Q: What does optB88-vdW//rev-vdW-DF2 give for the reaction SiH2F* → SiH2* + F* on Mo/Si-terminated tetragonal MoSi2(110) (remark: not checked against measurements)?
A: The ΔEr (each adsorbed species calculated separately) is 0.15 eV.

Task: estimate the r2SCAN+rVV10//rev-vdW-DF2 result for solid Sn(C4H10Se)2Cl4 (C4H10Se has SMILES CC[Se]CC) (molecular crystal, space group P21/c, 2 formula units per primitive cell) (remark: the same calculation in rev-vdW-DF2 missed its lab check on differences between like compounds).
Answer: vibrationless sublimation energy Δ_subE at 0 K 162.1 kJ/mol and enthalpy of sublimation at 298 K 157.9 kJ/mol

Task: estimate the ωB97X-D3(BJ) result for gaseous W(OSiH3)F5.
Answer: magnitude of the dipole moment 4.05 D

Task: estimate the PBEsol ΔSCF on HSE06 geometries result for an O atom (bonded to 3 Al at 1.76 to 1.94 Å; 5.8 Å into the amorphous Al2O3 from the interface) in a stack of In-terminated InP(001)/Al2O3 heterostructure (remark: atoms' shifts narrowly missed their lab check; one small model of the interface).
Answer: ΔEB(O 1s) referenced to the average line position inside the a-Al2O3 layer 0.09 eV, initial-state O 1s CLS (vs. a-Al2O3 interior average) -0.05 eV and final-state (relaxation) component of the O 1s chemical shift referenced to the mean peak position inside the amorphous Al2O3 0.14 eV

Q: What does optB88-vdW//rev-vdW-DF2 give for the reaction AlH2(MeCp)* → AlH2* + (MeCp)* on Al/Sc-terminated Al3Sc(111) (remark: this method puts whole depositions too far uphill)?
A: The ΔEr (each adsorbed species calculated separately) is -0.91 eV.

Q: What does HSE06-D3(BJ)//r2SCAN+rVV10 give for the reaction O-H* + Ru(tmm)(CO)3 → O-Ru(CO)3(tmm·H)* (Ru(tmm)(CO)3 = tricarbonyl(trimethylenemethane)ruthenium) at a full inhibitor layer of (dimethylamino)trimethylsilane (bound by SiMe3(NMe2) + H* → SiC3H9* + C2H7N; 2.7 per nm²) on amorphous WO3 with 4.1 OH per nm² (a model of tungsten's native oxide) (1.46 nm² cell) (remark: not checked against measurements; a higher saddle may lie on the way; one patch of a glass that a learned potential made)?
A: The ETS − E(separated reactants) is 2.70 eV, the surface reaction barrier starting from the adsorbed state is 3.21 eV and the change in transition-state energy on inhibition, inhibited minus uninhibited, most favourable site on each surface is 2.52 eV.

Q: What does PBE0-D3(BJ) give for gaseous WHCl4?
A: The total dipole moment is 0.98 D, the HOMO level is -6.57 eV, the calculated HOMO-LUMO separation is 2.64 eV, the ZPE is 34.5 kJ/mol, the S°(298 K) is 396 J/(mol K) and the harmonic frequency of the strongest IR band is 378 cm^-1.

Task: estimate the optB88-vdW//rev-vdW-DF2 result for the bond scission of adsorbed AlHF that gives AlH* and F* on ruthenium (0001) (remark: the same calculation in rev-vdW-DF2 missed its lab check).
Answer: activation barrier relative to the adsorbed reactant 1.94 eV

Task: estimate the RPBE//rev-vdW-DF2 result for the elementary step *SiN → *N + *Si on the Al-terminated (110) surface of Al3Ta.
Answer: activation barrier relative to the adsorbed reactant 0.83 eV

Task: estimate the transition-state theory on r2SCAN+rVV10 result for the reaction O-H* + WF6 → O-WF5* + HF on amorphous Al2O3 with 7.2 OH per nm² (1.11 nm² cell, gas at 10 Pa) (remark: this method missed its lab check on sticking probabilities; a higher saddle may lie on the way; includes a surface proton's move; one patch of a glass that a learned potential made; other bonds change too; the slab has a lower form).
Answer: Arrhenius activation energy at 250 °C, relative to the adsorbed state 1.20 eV, log₁₀ of the Arrhenius prefactor for the surface reaction starting from the adsorbed state, in s⁻¹, at 250 °C 13.9 and common logarithm of the forward reaction rate coefficient (per second, from the adsorbed state) at 250 °C 2.4

Q: What does HSE06 on r2SCAN geometries give for the 90° partial dislocation of Shockley type in aluminum arsenide AlAs (F-43m) (Burgers vector 1/6⟨112⟩, line along ⟨110⟩, glide plane (111), core structure: glide set, with the double-period reconstruction, dipole array with cores 20 Å apart) (remark: not checked against measurements)?
A: The total energy per unit length of dislocation line, E_core + Eel + ESF, Al/As core average is 0.608 eV/Å.

Q: What does HSE give for Au_Si in α-Si3N4 (P31c) (on the 6c site with 4 N neighbours at a mean 1.74 Å) (remark: spin-orbit coupling matters here, and is left out; less sure for a partly filled d or f shell; the host's gap may be too narrow)?
A: The transition level ε(2−/3−) measured from the VBM is 3.57 eV and the transition level ε(2−/3−) measured down from the CBM is 2.56 eV.

Task: estimate the transition-state theory on ωB97M(2)//PBE0-D3(BJ) result for the gas-phase reaction SiMe2Cl2 + H2O → SiMeCl2(OH) + CH4 (remark: not checked against measurements; the barrier from the reactants' complex may be much higher).
Answer: log10 of the pseudo-first-order rate constant in s⁻¹ at 100 Pa of co-reactant and 200 °C -19.4, log10 of the pseudo-first-order rate constant in s⁻¹ at 100 Pa of co-reactant and 300 °C -15.6 and log10 of the pseudo-first-order rate constant in s⁻¹ at 100 Pa of co-reactant and 400 °C -13.0

Task: estimate the PBEsol on r2SCAN geometries result for substitutional Sc on the Cu site at the (111) intrinsic stacking fault in Cu (Fm-3m) (remark: not checked against measurements).
Answer: ΔE_seg (site adjacent to the fault plane, nearest position, negative = segregation favored) -0.045 eV

Q: What does r2SCAN ΔSCF on r2SCAN+rVV10 geometries give for an O atom (in C5MoO5; bonded to C; one of 5 alike) of reacted Mo(CO)6 (split into C5MoO5 (on Al and Ni) and CO (on Ni)) on bare NiAl(110) (coverage 1.08 per nm²) (remark: not checked against measurements; other products may be lower)?
A: The chemical shift ΔEb of the O 1s photoelectron line against C-bonded O in Mo hexacarbonyl vapour, on adding the substrate's work function before adsorption is -2.48 eV, the initial-state part of the O 1s shift (relative to O bonded to C in gaseous hexacarbonylmolybdenum, after adding the adsorbate-free surface's work function) is -0.22 eV and the final-state (screening) part of the O 1s shift (relative to O bonded to C in gaseous hexacarbonylmolybdenum, after adding the adsorbate-free surface's work function) is -2.26 eV.

Task: estimate the r2SCAN on r2SCAN+rVV10 geometries result for c-CeO2(111) (fluorite, Fm-3m, free-standing slab, 5 cation layers) (with 1 × (O replaced by 2 F) on each face per 51 Å² cell) (remark: not checked against measurements).
Answer: E_surf (mean of both faces, relative to the crystal and free HF and H2O at 0 K) 0.32 J/m², energy relative to the bulk cubic (fluorite, Fm-3m) phase and free HF and H2O at 0 K 102.9 meV per cation, ΔE_rxn per O exchanged for 2 F (clean-slab reference, HF consumed, H2O formed, negative if favored) -1.655 eV and absolute vacuum-level difference between the two surfaces 0.00 eV

Task: estimate the scalar-relativistic MP2 result for an isolated N⁰–Cl⁰ atom pair (lowest electronic state found, relative to the separate atoms) (remark: not checked against measurements).
Answer: E_int at R = 0.35 Å 820.5 eV, E_int at R = 0.4 Å 585.9 eV, E_int at R = 0.45 Å 433.3 eV, E_int at R = 0.5 Å 330.8 eV, E_int at R = 0.6 Å 205.6 eV and E_int at R = 0.7 Å 122.2 eV

Q: What does ωB97M-V//ωB97X-D3(BJ) give for e + SnCl3Br → Cl + SnCl2Br+ + 2e (dissociative ionization, gas phase) (remark: not checked against measurements)?
A: The thermodynamic threshold (T = 0 K) is 12.05 eV.

Q: What does ωB97M-V//ωB97X-D3(BJ) give for the gas-phase dissociation W(N2)⁻ → W⁻ + N2 (remark: not checked against measurements; includes a large, rough spin-orbit shift; a ground state's spin is unsure; spin-contaminated)?
A: The E_diss at 0 K is 0.45 eV.

Task: estimate the PBEsol (partly with r2SCAN force constants) + T-matrix and Boltzmann transport result for As_Si in 3C-SiC (F-43m) (charge +1, no free-carrier scattering, 1e20 defects/cm³) (remark: the same calculation in r2SCAN missed its lab check on dopants that give free carriers; the defect's scattering is probably a little low; may not be converged in the phonon mesh).
Answer: lattice thermal conductivity at room temperature with defect scattering from force-constant changes only 466 W/mK

Q: What does r²SCAN give for the 19 O atoms (those within 4 Å of the defect) at an O vacancy holding two H (charge 0; as two H on metals; the missing O was bonded to 2 In and 1 Ga; nearest metals Ga at 1.9 Å, In at 2.1 Å, In at 2.2 Å, Ga at 3.6 Å and In at 3.7 Å) in indium gallium oxide (amorphous, 1 In per 1 Ga) (remark: not checked against measurements; a learned potential made the glass)?
A: The mean O 1s binding energy shift in the initial-state approximation, relative to the same atoms without the defect is 0.01 eV.

Q: What does rev-vdW-DF2 give for scission of SiHCl3* into SiCl3* and H* on Si-terminated MnP-type RhSi(011) (cell axes ordered b < a < c)?
A: The breaking Si-H bond distance at the TS is 1.56 Å, the magnitude of the imaginary frequency at the transition state in the rigid-slab approximation is 66 cm^-1, the net charge on the adsorbate at the saddle point (Bader partitioning) is -0.07 e and the E_ZPE(TS) − E_ZPE(IS) is -0.02 eV.

Q: What does HSE give for Ta_Al in ordered Ga0.125Al0.875N (Cm) (an ordered alloy, on the 4b site with 4 N neighbours at a mean 1.89 Å)?
A: The highest stable charge q is 2 e.

Q: What does GGA-PBEsol give for a (110)-oriented SrTiO3/BaTiO3 perovskite superlattice (1 and 3 cation planes in turn, stress-free) (remark: not checked against measurements)?
A: The ΔE vs. 0.25 SrTiO3 (perovskite) + 0.75 BaTiO3 (perovskite) is 14.3 meV per formula unit.